| compound | case | theory | remark | result |
|---|---|---|---|---|
| pyridine adsorbed on fluorinated monoclinic ZrO2(001), with 7.5 bridging F per nm² | intact molecule, surface coverage 0.93 nm^-2 | r2SCAN+rVV10 | - | deformation energy of the surface 0.26 eV; deformation energy of the adsorbate 0.02 eV; interaction energy of the deformed adsorbate and surface -1.81 eV; nonlocal dispersion term of the adsorption energy -0.37 eV |
| AlEt3 adsorbed on bare wurtzite ZnO(10-10) | intact molecule, surface coverage 0.75 nm^-2 | r2SCAN+rVV10 | - | deformation energy of the surface 0.74 eV; deformation energy of the adsorbate 1.41 eV; interaction energy of the deformed adsorbate and surface -5.09 eV; nonlocal dispersion term of the adsorption energy -0.64 eV |
| W(CO)₆ adsorbed on α-cristobalite SiO₂(101) with 4.9 F per nm² | intact molecule, surface coverage 0.61 nm^-2 | r2SCAN+rVV10 | - | deformation energy of the surface 0.01 eV; deformation energy of the adsorbate 0.01 eV; interaction energy of the deformed adsorbate and surface -0.55 eV; nonlocal dispersion term of the adsorption energy -0.35 eV |
| Hf(NMe2)4 adsorbed on bare amorphous HfO2 | intact molecule, surface coverage 0.84 nm^-2 | r2SCAN+rVV10 | one small patch, and a learned potential made the glass | deformation energy of the surface 1.39 eV; deformation energy of the adsorbate 2.41 eV; interaction energy of the deformed adsorbate and surface -7.64 eV; nonlocal dispersion term of the adsorption energy -0.98 eV |
| iPrOH adsorbed on bare β-Si3N4(0001) | coverage 0.67 per nm², intact | r2SCAN+rVV10 | the surface is metastable, as it has a lower form; at best metastable, as a reacted form is lower in r2SCAN+rVV10 | deformation energy of the surface 0.12 eV; deformation energy of the adsorbate 0.13 eV; interaction energy of the deformed adsorbate and surface -1.07 eV; nonlocal dispersion term of the adsorption energy -0.30 eV |
| atomic N adsorbed on GaN(10-10), with one NH2 on each top Ga and one H on each top N | at an adsorbate coverage of 1.01 per square nanometre | r2SCAN+rVV10 | at best metastable, as a reacted form is lower in r2SCAN+rVV10 | deformation energy of the surface 0.60 eV; interaction energy of the deformed adsorbate and surface -1.86 eV; nonlocal dispersion term of the adsorption energy -0.10 eV; zero-point energy change on adsorption 0.09 eV; highest harmonic wavenumber of the adsorbate 1015 cm-1 |
| NO on Ge(100)-(2×1) bearing an OH–H pair on every dimer in the same-side (non-alternating) arrangement along the row | intact molecule, surface coverage 0.78 nm^-2 | r2SCAN+rVV10 | at best metastable, as a reacted form is lower in r2SCAN+rVV10 | deformation energy of the surface 0.01 eV; deformation energy of the adsorbate 0.00 eV; interaction energy of the deformed adsorbate and surface -0.27 eV; nonlocal dispersion term of the adsorption energy -0.13 eV; zero-point energy change on adsorption 0.02 eV; highest harmonic wavenumber of the adsorbate 1908 cm-1 |
| MoCl₅ adsorption on fluorinated rutile-phase TiO₂(110) (5.2 F_t and 5.2 F_br per nm²) | intact molecule, surface coverage 0.87 nm^-2 | r2SCAN+rVV10 | the gap nearly closes, so it's sensitive to the cell and method; the surface is metastable, as it has a lower form | deformation energy of the surface 0.41 eV; deformation energy of the adsorbate 0.42 eV; interaction energy of the deformed adsorbate and surface -1.54 eV; nonlocal dispersion term of the adsorption energy -0.49 eV; zero-point energy change on adsorption 0.03 eV; highest harmonic wavenumber of the adsorbate 435 cm-1 |